Calculated properties

| Compound | Symmetry | Case | Theory | Remark | Result |
|---|---|---|---|---|---|
| CoSi2 | Fm-3m | free-standing 0.31 nm thick (111) film, 3 atomic layers, both faces Si-terminated and cut 0.77 Å above the next Co layer | PBEsol on rescaled r2SCAN geometries | - | density of states at the Fermi level 0.410 states/(eV atom) |
| clean W(110) vs. amorphous TiO2 with 4.1 OH/nm² | - | initial uptake of tetrakis(dimethylamido)hafnium after the inhibitor 3-hexyne (100 Pa; a layer with a one-molecule gap in each cell wherever it stays), precursor at 10 Pa | transition-state theory on optB88-vdW//r2SCAN+rVV10 (no better than guessing on published processes) | r2SCAN+rVV10 missed its lab check on sticking probabilities; first steps on ideal surfaces, not a film's selectivity; one patch of a glass that a learned potential made; this approach missed its lab check on selectivity; uptake on TiO2 is rough; uptake on W(110) is rough | log10 of the uptake rate on W(110) over that on TiO2 (150 °C) -7.8; log10 of the uptake rate on W(110) over that on TiO2 (250 °C) -8.4; log10 of the uptake rate on W(110) over that on TiO2 (350 °C) -8.7 |
| NH2⁺ + ZrCl(NH2)2 + 2e⁻ fragmentation channel of gas-phase ZrCl(NH2)3 under electron impact | - | - | ωB97M-V//ωB97X-D3(BJ) | not checked against measurements | thermochemical threshold energy at 0 K 15.37 eV |
| elementary step SiH2Cl2* → SiHCl2* + H* on CoSi(100) (Co/Si termination, Cl precoverage 8.5 nm⁻²) | - | 1.17 nm² cell | harmonic transition-state theory on optB88-vdW//rev-vdW-DF2 | the same calculation in rev-vdW-DF2 missed its lab check on clean surfaces' barriers; the surface itself rearranges; getting through the layer probably has a higher barrier | log10 of the reaction probability per collision from the gas (300 °C, if the layer doesn't block it) -12.6 |
| isolated neutral W–Tl diatomic system | - | lowest electronic state found, spin-unrestricted | scalar-relativistic MP2 | unlike r2SCAN's | net number of unpaired spins (1.8 Å apart) 1 |
| isolated neutral Li–Cu diatomic system | - | lowest electronic state found, positive if the Cu end is positive | scalar-relativistic r2SCAN | - | dipole moment (0.07 Å apart) -0.26 D; dipole moment (0.1 Å apart) -0.28 D; dipole moment (0.125 Å apart) -0.23 D; dipole moment (0.15 Å apart) -0.17 D; dipole moment (0.2 Å apart) -0.16 D; dipole moment (0.25 Å apart) -0.24 D |
| wurtzite Al0.67Sc0.33N with Mg on 18.8% of the cation sites and compensating vacancies on 6.25% of the N sites | - | stress-free, one quasi-random Al23Sc16Mg9N45 cell | r2SCAN+rVV10 | - | static permittivity perpendicular to c (at fixed strain) 9.38; static permittivity along c (at fixed strain) 14.98 |
| InP | F-43m | under a constant hydrostatic pressure of 4 GPa, in shear on (111) along [11-2], other stresses relaxed, stress and strain counted from the hydrostatic state | r2SCAN | - | distance between the In-P neighbours that the load stretches most (at 0% shear strain) 2.513 Å; distance between the In-P neighbours that the load stretches most (at 1.4% shear strain) 2.515 Å; distance between the In-P neighbours that the load stretches most (at 3.5% shear strain) 2.517 Å; distance between the In-P neighbours that the load stretches most (at 7% shear strain) 2.521 Å; distance between the In-P neighbours that the load stretches most (at 10.5% shear strain) 2.525 Å; distance between the In-P neighbours that the load stretches most (at 14% shear strain) 2.529 Å |
| gaseous W(O)H2 | - | name: dihydridooxotungsten | ωB97M-V//ωB97X-D3(BJ) | a ground state's spin is unsure | W 5d share of the extra electron's orbital in the relaxed anion 69 %; W 6s share of the extra electron's orbital in the relaxed anion 27 %; share of the extra electron's orbital in the relaxed anion that lies outside the free atoms' occupied shells 4 %; root-mean-square radius of the extra electron's orbital in the relaxed anion 1.7 Å |
| diamond(100)(2×1) + 2.0 H/nm², adsorbed on the bare symmetric-dimer surface | - | 1.01 nm² cell | r2SCAN+rVV10 | r2SCAN+rVV10's magnetism here may be an artefact; this method missed its lab check on level shifts | highest occupied level of the slab (relative to vacuum) -5.66 eV; lowest unoccupied level of the slab (relative to vacuum) -3.81 eV |
| breakdown of COH already adsorbed on Si-terminated Mo5Si3(110) into OH* and adsorbed C | - | - | rev-vdW-DF2 | not checked against measurements | reaction energy (each species adsorbed separately) -0.27 eV |
| dissociation of adsorbed Cu(CH3N(CH3)CH2CH(CH2)O) into adsorbed Cu and adsorbed CH3N(CH3)CH2CH(CH2)O on Al-terminated θ-CuAl2(001) | - | - | r2SCAN+rVV10//rev-vdW-DF2 | the same calculation in rev-vdW-DF2 missed its lab check | activation barrier from the adsorbed reactant 0.54 eV |
| gas-phase reaction NbH(NMe2)4 → Nb(NMe2)3 + HNMe2 | - | - | ωB97M-V//PBE0-D3(BJ) | not checked against measurements | reaction enthalpy at 298 K 162.0 kJ/mol; Gibbs energy of reaction at 298 K and 1 bar 104 kJ/mol; Gibbs energy of reaction at 500 K and 1 bar 64 kJ/mol; Gibbs energy of reaction at 700 K and 1 bar 26 kJ/mol |
| excess hydrogen atom in a-Ti37Al27C36 | - | mean over cells, most stable site half filled in equilibrium with ideal H2 gas | RPBE on rescaled r2SCAN geometries | not checked against measurements; a learned potential made the glass | log10 of the gas pressure in bar (25 °C) -1.5; log10 of the gas pressure in bar (100 °C) 0.2; log10 of the gas pressure in bar (400 °C) 3.2 |
| BaPtSi3 (barium platinum silicide) | I4mm | r2SCAN structure | HSE06 | - | ballistic conductance per area (across the (001) plane) 0.339 ×10¹⁵ S/m²; ballistic conductance per area (across the (100) plane) 0.486 ×10¹⁵ S/m²; ballistic conductance per area (across the (110) plane) 0.485 ×10¹⁵ S/m²; ballistic conductance per area (across the (101) plane) 0.473 ×10¹⁵ S/m²; ballistic conductance per area (across the (111) plane) 0.476 ×10¹⁵ S/m² |
| gaseous i-C3F7I | - | name: heptafluoro-2-iodopropane | ωB97M-V//ωB97X-D3(BJ) | - | I 5p share of the orbital emptied by vertical ionization 96 %; root-mean-square radius of the orbital emptied by vertical ionization 1.5 Å |